Simulation summary

1. Sn4Sb2P (R-3m): derived from Eliashberg theory (on r2SCAN's linear response, with PBEsol's spin-orbit correction) clean-limit depairing current density 8.8 MA/cm²
2. La4Ga2Sn5 (#12), spin-orbit: if heavy: derived from Eliashberg theory (on r2SCAN's linear response, with PBEsol's spin-orbit correction) clean-limit depairing current density 5.75 MA/cm²